Simulation summary

compound  symmetry  system  theory  remark  result
HfTaSi  Pnma, no. 62  -  DFT-PBE  -  frequency of the lowest Γ-point optical mode (negative values denote imaginary frequencies) 89.23 1/cm
Mn2AlGa2  Cmmm, no. 65  -  DFT-PBE  -  total magnetic moment per atom 1.03 μB/atom
TeSeO6  Pmma  -  PET-OMat-S (machine-learned potential)  -  volume 13.8 Å³/atom
Sc3GaO6  R3, no. 146  -3% isotropic strain within the (11-20) plane  DFT (r2SCAN)  -  conduction-band effective mass 1.93 m_0
half-Heusler NbCoSb  -  -  vdW-DF2  without LO-TO splitting  highest optical phonon frequency at Γ 199 1/cm
In2ClI  Amm2, no. 38  +3.6% isotropic strain within the (001) plane  rVV10  -  E_strain 9.424 meV per atom; average in-plane stress (σxx + σyy)/2 (tensile > 0) 1.149 GPa
Sn2PbSi  Pmm2, no. 25  uniaxial strain ε = +0.75% along [010]  DFT-PBEsol  -  largest Pb–ligand distance in the first coordination shell 2.865 Å; average transverse strain -0.220 %
Cd3S2Te  P-3m1, no. 164  -  DFT (LDA)  -  volume 21.8 Å³/atom